Simulation summary

With LDA, we obtain for a sheet of CdAt2 in R-3m (1 layer) a mean electron effective mass of 0.37 m_e.